First-principles data

CuLuSi (space group P6_3mc) | r2SCAN (remark: without LO-TO splitting) | maximum zone-center phonon frequency (no LO-TO splitting) 333 cm-1
LiAgCu (space group Imm2), on the lattice of AuAgCu | SOGGA | electronic density of states near the Fermi level (within about 0.2 eV) 0.292 states/eV per atom
ruarsite (RuAsS) | r2SCAN | theoretical bandgap 1.01 eV; vs experimental value: optical gap 1.2 eV (arsenopyrite type, 298 K, approximate, diffuse reflectance)
BaSbAuTe3 (space group P2_1/m) | r2SCAN | ΔHf -0.73 eV atom⁻¹